DFT results

GGA-PBEsol run on cubic Sc2PtZn (Fm-3m), (110) surface plane, film thickness 9.3 Å finished: nearest-neighbor distance averaged over all atoms = 2.708 Å, z_max − z_min of the slab's atomic positions = 7.157 Å, shortest interatomic distance = 2.624 Å
GGA-PBEsol run on CoNi (P-6m2), (11-20) surface, 6.1 Å film finished: nearest-neighbor distance averaged over all atoms = 2.369 Å, z_max − z_min of the slab's atomic positions = 4.745 Å, shortest interatomic distance = 2.341 Å
GGA-PBEsol run on orthorhombic ZrTiSi4 (F222), (110) surface plane, film thickness 8.5 Å finished: nearest-neighbor distance averaged over all atoms = 2.541 Å, z_max − z_min of the slab's atomic positions = 7.580 Å, shortest interatomic distance = 2.458 Å
GGA-PBE run on hexagonal vanadium(III) nitride (VN) (P63/mmc), (10-10) surface plane, film thickness 7.1 Å finished: nearest-neighbor distance averaged over all atoms = 2.007 Å, z_max − z_min of the slab's atomic positions = 5.996 Å, shortest interatomic distance = 1.972 Å
GGA-PBEsol run on tetragonal CoAgAl2 (P4/mmm), (110) surface plane, film thickness 8.1 Å finished: nearest-neighbor distance averaged over all atoms = 2.488 Å, z_max − z_min of the slab's atomic positions = 6.207 Å, shortest interatomic distance = 2.328 Å
GGA-PBE run on In2AsSb (R-3m), (11-20) surface, 8.3 Å film finished: nearest-neighbor distance averaged over all atoms = 2.813 Å, z_max − z_min of the slab's atomic positions = 6.456 Å, shortest interatomic distance = 2.727 Å
GGA-PBEsol run on ZrGeTe4 (Cmc21), (110) surface, 3.8 Å film finished: nearest-neighbor distance averaged over all atoms = 2.682 Å, z_max − z_min of the slab's atomic positions = 4.284 Å, shortest interatomic distance = 2.591 Å
PBE+D3(BJ) run on monoclinic SnPtSSe3 (Pm), nanosheet, 4-layer stack finished: nearest-neighbor distance averaged over all atoms = 2.506 Å, thickness between the outermost atoms = 19.22 Å, avg. interlayer spacing = 5.383 Å
GGA-PBEsol run on silicon(IV) oxide (SiO2), slab model of the (001) surface, ≈9 Å thick, O → S substitution at the outermost O sites finished: nearest-neighbor distance averaged over all atoms = 1.662 Å, nearest-neighbor distance between a substituted site and the rest of the film = 1.937 Å
GGA-PBE run on hexagonal carborundum (SiC) (P63/mmc), (10-10) surface plane, film thickness 5.0 Å finished: nearest-neighbor distance averaged over all atoms = 1.983 Å, z_max − z_min of the slab's atomic positions = 3.912 Å, shortest interatomic distance = 1.970 Å
GGA-PBE run on monoclinic Pd2Ni3 (C2/m), (001) surface plane, film thickness 10.9 Å finished: nearest-neighbor distance averaged over all atoms = 2.491 Å, z_max − z_min of the slab's atomic positions = 9.325 Å, shortest interatomic distance = 2.439 Å
r²SCAN run on tetragonal tantalum monophosphide (TaP) (I41md), (110) surface plane, film thickness 4.7 Å finished: nearest-neighbor distance averaged over all atoms = 2.483 Å, z_max − z_min of the slab's atomic positions = 3.844 Å, shortest interatomic distance = 2.440 Å
GGA-PBEsol run on BaZn2Sn2, slab model of the (100) surface, ≈7 Å thick, Ba → Cs substitution at the outermost Ba sites finished: nearest-neighbor distance averaged over all atoms = 2.876 Å, thickness between the outermost atoms = 5.917 Å, nearest-neighbor distance between a substituted site and the rest of the film = 3.797 Å
PBE+D3(BJ) run on monoclinic BiSbTe3 (P2/m), nanosheet, 1L finished: nearest-neighbor distance averaged over all atoms = 3.037 Å, thickness between the outermost atoms = 7.536 Å, unit-cell edge length a = 4.289 Å, b lattice parameter = 7.458 Å
r²SCAN+D3(BJ) run on 4H-PbI2 (P63mc), sheet, 3 layers finished: nearest-neighbor distance averaged over all atoms = 3.243 Å, thickness between the outermost atoms = 18.01 Å, avg. interlayer spacing = 7.125 Å
r²SCAN run on orthorhombic Nb2CN (Imm2), (100) surface plane, film thickness 8.9 Å finished: nearest-neighbor distance averaged over all atoms = 2.144 Å, z_max − z_min of the slab's atomic positions = 7.291 Å, shortest interatomic distance = 2.008 Å
GGA-PBE run on NaMnP (P4/nmm), (100) surface, 9.4 Å film finished: nearest-neighbor distance averaged over all atoms = 2.496 Å, z_max − z_min of the slab's atomic positions = 7.870 Å, shortest interatomic distance = 2.254 Å
GGA-PBEsol run on C54 titanium disilicide (Fddd), (100) surface plane, film thickness 4.8 Å finished: nearest-neighbor distance averaged over all atoms = 2.449 Å, z_max − z_min of the slab's atomic positions = 3.455 Å, shortest interatomic distance = 2.428 Å
GGA-PBEsol run on hexagonal MnPdGe (P-62m), (10-10) surface plane, film thickness 4.1 Å finished: nearest-neighbor distance averaged over all atoms = 2.547 Å, z_max − z_min of the slab's atomic positions = 2.352 Å, shortest interatomic distance = 2.479 Å
GGA-PBE run on orthorhombic InGaAlAs3 (Imm2), (010) surface plane, film thickness 8.3 Å finished: nearest-neighbor distance averaged over all atoms = 2.506 Å, z_max − z_min of the slab's atomic positions = 6.870 Å, shortest interatomic distance = 2.445 Å
GGA-PBEsol run on orthorhombic titanium(IV) oxide (TiO2) (Pnma), (001) surface plane, film thickness 4.5 Å finished: nearest-neighbor distance averaged over all atoms = 1.850 Å, z_max − z_min of the slab's atomic positions = 3.224 Å, shortest interatomic distance = 1.802 Å
GGA-PBE run on trigonal PdAuSn2 (P-3m1), (10-10) surface plane, film thickness 11.0 Å finished: nearest-neighbor distance averaged over all atoms = 2.764 Å, z_max − z_min of the slab's atomic positions = 9.515 Å, shortest interatomic distance = 2.730 Å
GGA-PBEsol run on orthorhombic In2AuSb3 (Imm2), (010) surface plane, film thickness 7.0 Å finished: nearest-neighbor distance averaged over all atoms = 2.753 Å, z_max − z_min of the slab's atomic positions = 5.170 Å, shortest interatomic distance = 2.697 Å
GGA-PBEsol run on RuCoGeSi, slab model of the (100) surface, approximately 14 Å thick, indexed in the ordered unit cell, with Sn on the outermost Ge sites finished: nearest-neighbor distance averaged over all atoms = 2.341 Å, thickness between the outermost atoms = 13.55 Å, nearest-neighbor distance between a substituted site and the rest of the film = 2.551 Å
GGA-PBEsol run on trigonal Sc2GaN3 (P-3m1), (10-10) surface plane, film thickness 5.4 Å finished: nearest-neighbor distance averaged over all atoms = 1.958 Å, z_max − z_min of the slab's atomic positions = 4.985 Å, shortest interatomic distance = 1.850 Å
GGA-PBEsol run on monoclinic In2Ga3As5 (C2), (100) surface plane, film thickness 13.9 Å finished: nearest-neighbor distance averaged over all atoms = 2.520 Å, z_max − z_min of the slab's atomic positions = 12.44 Å, shortest interatomic distance = 2.432 Å
GGA-PBE run on rhombohedral Fe3Ni2 (R-3m), (0001) surface plane, film thickness 8.2 Å finished: nearest-neighbor distance averaged over all atoms = 2.358 Å, z_max − z_min of the slab's atomic positions = 7.128 Å, shortest interatomic distance = 2.321 Å
r²SCAN run on tetragonal hafnium silicon selenide (HfSiSe) (P4/nmm), (100) surface plane, film thickness 3.6 Å finished: nearest-neighbor distance averaged over all atoms = 2.531 Å, z_max − z_min of the slab's atomic positions = 3.203 Å, shortest interatomic distance = 2.314 Å
r²SCAN run on orthorhombic GaB2As3 (Imm2), (100) surface plane, film thickness 5.4 Å finished: nearest-neighbor distance averaged over all atoms = 2.119 Å, z_max − z_min of the slab's atomic positions = 4.237 Å, shortest interatomic distance = 2.035 Å
GGA-PBE run on trigonal CdHgZnS3 (P3m1), (11-20) surface plane, film thickness 4.1 Å finished: nearest-neighbor distance averaged over all atoms = 2.383 Å, z_max − z_min of the slab's atomic positions = 2.562 Å, shortest interatomic distance = 2.268 Å
PBE+D3(BJ) run on hexagonal indium(II) telluride (InTe) (P63/mmc), nanosheet, 3-layer stack finished: nearest-neighbor distance averaged over all atoms = 2.825 Å, thickness between the outermost atoms = 23.15 Å, avg. interlayer spacing = 8.772 Å
r²SCAN+D3(BJ) run on orthorhombic MoSeTe (Pnma), nanosheet, 1L finished: nearest-neighbor distance averaged over all atoms = 2.590 Å, thickness between the outermost atoms = 3.744 Å, unit-cell edge length a = 3.417 Å, b lattice parameter = 5.900 Å